At the ωB97M-V without VV10//ωB97X-D3(BJ) level, gaseous CF3OH (name: trifluoromethanol) shows a permanent dipole moment (PDM) of 1.94 D and an isotropic static electronic polarizability of 3.41 Å^3.
At the scalar-relativistic r2SCAN level, a single gas-phase pair of neutral C and P atoms (lowest electronic state found, positive if the P end is positive) shows an electric dipole moment at an internuclear distance of 0.7 Å of -1.45 D, an electric dipole moment at an internuclear distance of 0.8 Å of 1.28 D, an electric dipole moment at an internuclear distance of 0.9 Å of 1.19 D, an electric dipole moment at an internuclear distance of 1 Å of 0.95 D, an electric dipole moment at an internuclear distance of 1.1 Å of 0.82 D and an electric dipole moment at an internuclear distance of 1.2 Å of 0.79 D.
At the scalar-relativistic r2SCAN level, a single gas-phase pair of neutral Kr and Ru atoms (lowest electronic state found, positive if the Ru end is positive) (remark: the basis may hold a barely bound electron too tightly) shows an electric dipole moment at an internuclear distance of 0.35 Å of -2.30 D.
At the scalar-relativistic r2SCAN level, an isolated pair of neutral B and Ba atoms (lowest electronic state found, positive if the Ba end is positive) shows an electric dipole moment at an internuclear distance of 1.6 Å of 6.79 D, an electric dipole moment at an internuclear distance of 1.8 Å of 6.87 D, an electric dipole moment at an internuclear distance of 2 Å of 5.53 D and an electric dipole moment at an internuclear distance of 2.2 Å of 5.53 D.
At the scalar-relativistic r2SCAN level, a single gas-phase pair of neutral Si and Te atoms (lowest electronic state found, positive if the Te end is positive) shows an electric dipole moment at an internuclear distance of 0.6 Å of 0.97 D, an electric dipole moment at an internuclear distance of 0.7 Å of 4.42 D, an electric dipole moment at an internuclear distance of 0.8 Å of 4.70 D, an electric dipole moment at an internuclear distance of 0.9 Å of 4.01 D, an electric dipole moment at an internuclear distance of 1 Å of 3.31 D and an electric dipole moment at an internuclear distance of 1.1 Å of 2.74 D.
According to scalar-relativistic r2SCAN, a single gas-phase pair of neutral O and Rb atoms (lowest electronic state found, positive if the Rb end is positive) has an electric dipole moment at an internuclear distance of 1.6 Å of 3.91 D, an electric dipole moment at an internuclear distance of 1.8 Å of 5.37 D and an electric dipole moment at an internuclear distance of 2 Å of 6.65 D.
According to scalar-relativistic r2SCAN, a single gas-phase pair of neutral N and O atoms (lowest electronic state found, positive if the O end is positive) has an electric dipole moment at an internuclear distance of 0.25 Å of -0.42 D, an electric dipole moment at an internuclear distance of 0.3 Å of -0.43 D, an electric dipole moment at an internuclear distance of 0.35 Å of -1.01 D, an electric dipole moment at an internuclear distance of 0.4 Å of -1.25 D, an electric dipole moment at an internuclear distance of 0.45 Å of -1.50 D and an electric dipole moment at an internuclear distance of 0.5 Å of -1.68 D.
According to scalar-relativistic r2SCAN, a single gas-phase pair of neutral F and Mo atoms (lowest electronic state found, positive if the Mo end is positive) has an electric dipole moment at an internuclear distance of 0.5 Å of -3.53 D, an electric dipole moment at an internuclear distance of 0.6 Å of -2.47 D, an electric dipole moment at an internuclear distance of 0.7 Å of -2.10 D, an electric dipole moment at an internuclear distance of 0.8 Å of -2.90 D, an electric dipole moment at an internuclear distance of 0.9 Å of -3.26 D and an electric dipole moment at an internuclear distance of 1 Å of -3.00 D.
At the scalar-relativistic r2SCAN level, a single gas-phase pair of neutral F and V atoms (lowest electronic state found, positive if the V end is positive) shows an electric dipole moment at an internuclear distance of 1.5 Å of 1.07 D.
According to scalar-relativistic r2SCAN, a single gas-phase pair of neutral Zn and Ta atoms (lowest electronic state found, positive if the Ta end is positive) has an electric dipole moment at an internuclear distance of 1.4 Å of 2.32 D, an electric dipole moment at an internuclear distance of 1.5 Å of 2.14 D, an electric dipole moment at an internuclear distance of 1.6 Å of 1.88 D, an electric dipole moment at an internuclear distance of 1.8 Å of 1.26 D, an electric dipole moment at an internuclear distance of 2 Å of 0.73 D and an electric dipole moment at an internuclear distance of 2.2 Å of 1.34 D.
At the ωB97M-V without VV10//ωB97X-D3(BJ) level, gaseous InMe(OMe) (name: methoxo(methyl)indium) shows a permanent dipole moment (PDM) of 1.76 D.
At the ωB97M-V without VV10//ωB97X-D3(BJ) level, gaseous TaCl4(OEt) (name: tetrachloro(ethoxo)tantalum) shows a permanent dipole moment (PDM) of 3.71 D.
At the PBE0-D3(BJ) level, gaseous GaMe2(O2CH) shows a dipole moment of the molecule, μ of 0.44 D, a HOMO level of -8.00 eV, a calculated ε_LUMO − ε_HOMO of 7.72 eV, an E_ZPE of 252.0 kJ mol⁻¹, an entropy at 298 K and standard pressure of 383 J/(mol K) and a strongest infrared absorption peak, harmonic wavenumber of 1632 cm^-1.
At the scalar-relativistic r2SCAN level, a single gas-phase pair of neutral Mo and Tl atoms (lowest electronic state found, positive if the Tl end is positive) shows an electric dipole moment at an internuclear distance of 0.9 Å of -4.49 D, an electric dipole moment at an internuclear distance of 1 Å of -4.80 D, an electric dipole moment at an internuclear distance of 1.1 Å of -5.19 D, an electric dipole moment at an internuclear distance of 1.2 Å of -5.37 D, an electric dipole moment at an internuclear distance of 1.3 Å of -4.63 D and an electric dipole moment at an internuclear distance of 1.4 Å of -5.60 D.
According to ωB97M-V without VV10//ωB97X-D3(BJ), gaseous SiEt4 (name: tetraethylsilane) has a permanent dipole moment (PDM) of 0.00 D.
At the PBE0-D3(BJ) level, gaseous BHCl2 shows a dipole moment of the molecule, μ of 0.47 D, a HOMO level of -9.27 eV, a calculated ε_LUMO − ε_HOMO of 7.47 eV, an E_ZPE of 39.0 kJ mol⁻¹, an entropy at 298 K and standard pressure of 268 J/(mol K) and a strongest infrared absorption peak, harmonic wavenumber of 1095 cm^-1.
According to PBE0-D3(BJ), gaseous CH2CHCHCH2 has a static dipole moment of 0.00 D, a HOMO energy of -6.83 eV, a calculated HOMO–LUMO separation of 5.91 eV, a ZPVE of 224.0 kJ mol⁻¹ and an entropy S°(T) at T = 298 K of 277 J/(mol K).
According to PBE0-D3(BJ), gaseous Cr(CO)5(NH3) has a dipole moment of the molecule, μ of 5.87 D, a HOMO level of -6.40 eV, a calculated ε_LUMO − ε_HOMO of 4.56 eV, an E_ZPE of 216.2 kJ mol⁻¹, an entropy at 298 K and standard pressure of 476 J/(mol K) and a strongest infrared absorption peak, harmonic wavenumber of 2055 cm^-1.
At the PBE0-D3(BJ) level, gaseous AlMe2(SiMe3) shows a dipole moment of the molecule, μ of 0.04 D, a HOMO level of -6.38 eV, a calculated ε_LUMO − ε_HOMO of 5.22 eV, an E_ZPE of 476.7 kJ mol⁻¹, an entropy at 298 K and standard pressure of 503 J/(mol K) and a strongest infrared absorption peak, harmonic wavenumber of 738 cm^-1.
At the scalar-relativistic r2SCAN level, an isolated pair of neutral S and Cs atoms (lowest electronic state found, positive if the Cs end is positive) shows an electric dipole moment at an internuclear distance of 2 Å of 4.00 D, an electric dipole moment at an internuclear distance of 2.2 Å of 5.65 D and an electric dipole moment at an internuclear distance of 2.4 Å of 6.97 D.
According to PBE0-D3(BJ), gaseous Ti(OH)3 has a dipole moment of the molecule, μ of 0.00 D, a HOMO level of -5.59 eV, a calculated ε_LUMO − ε_HOMO of 4.48 eV, an E_ZPE of 99.0 kJ mol⁻¹, an entropy at 298 K and standard pressure of 341 J/(mol K) and a strongest infrared absorption peak, harmonic wavenumber of 3991 cm^-1.
At the ωB97M-V without VV10//ωB97X-D3(BJ) level, gaseous GaMe2(nBu) (name: butyldimethylgallium) shows a permanent dipole moment (PDM) of 0.63 D.
According to ωB97M-V without VV10//ωB97X-D3(BJ), gaseous NbF4Cl (name: chlorotetrafluoroniobium) has a permanent dipole moment (PDM) of 0.81 D.
At the ωB97M-V without VV10//ωB97X-D3(BJ) level, gaseous HfH2F2 (name: difluorodihydridohafnium) shows a permanent dipole moment (PDM) of 0.34 D.